First-principles data

* V_O–N complex near the o-HfO2(100)/a-SiO2 interface, offset 0.7 Å from interface no. 1 toward the interior of the orthorhombic HfO2: r²SCAN (remark: one site in one model; a lower state of another sort isn't counted; the defect moves or rebonds away from this site; includes a wider rearrangement of the stack; its depth differs with its charge; not checked against measurements) binding energy (positive if bound) relative to a free N atom (Fermi level at the VBM of orthorhombic HfO2) 5.40 eV